[r2SCAN on HSE06 geometries] bixbyite In2O3 in Ia-3, Ni on In's site, charge -1, spin 1, on the In site with 6 O at a mean 2.18 Å, about S6 symmetry, nucleus: O with 4 In at 2.13 to 2.23 Å, 4.55 Å from the atom with the most spin, mean of 6 alike (remark: in a test radical the isotropic part was over 25% off the all-electron value): a_iso(¹⁷O) = -0.69 MHz, ¹⁷O dipolar hyperfine coupling T (A∥ = a_iso + 2T) = -0.24 MHz
[r2SCAN on HSE06 geometries] ferroelectric orthorhombic HfO2, silicon-for-hafnium substitution, charge -1, spin 1/2, about C1 symmetry, nucleus: O with 1 Si at 1.71 Å and 2 Hf at 2.11 to 2.23 Å, 1.71 Å from the atom with the most spin (remark: the electron may be partly the host's own; in a test radical the isotropic part was over 25% off the all-electron value): a_iso(¹⁷O) = -53.7 MHz, ¹⁷O dipolar hyperfine coupling T (A∥ = a_iso + 2T) = -7.49 MHz